Calculated properties

Formula  Case  Method  Remark  Result
low quartz (silicon(IV) oxide)  nearest-neighbor Liᵢ–V_Si pair, charge -2, spin 1/2, about C1 symmetry, nucleus: O with 2 Si at 1.60 to 1.65 Å, 4.83 Å from the atom with the most spin  DD-PBE0 on HSE06 geometries  HSE06, which gave the structure, may spread the hole too far  isotropic ¹⁷O hyperfine coupling a -3.04 MHz; axial ¹⁷O hyperfine coupling b (A∥ = a + 2b) -1.43 MHz; quadrupole coupling eQVzz/h of ¹⁷O -5.68 MHz; net spin on the atom (in its Voronoi cell) 0.007 electrons
m-hafnium dioxide  Si_Hf defect, charge +1, spin 1/2, about C1 symmetry, nucleus: O with 3 Hf at 2.07 to 2.15 Å, 4.2 Å from the atom with the most spin  HSE06  -  isotropic ¹⁷O hyperfine coupling a -4.15 MHz; axial ¹⁷O hyperfine coupling b (A∥ = a + 2b) -2.11 MHz; quadrupole coupling eQVzz/h of ¹⁷O -1.11 MHz; field-gradient asymmetry η 0.43; net spin on the atom (in its Voronoi cell) 0.011 electrons; net s spin on the atom (in its PAW sphere) 0.001 electrons